First-principles data

trigonal CoPd2O6 (P-31m, No. 162) by r²SCAN+U+rVV10 → effective mass of electrons 1.70 m0
C17H40N8O10 (C2) by r²SCAN+rVV10 → effective mass of electrons 7.40 m0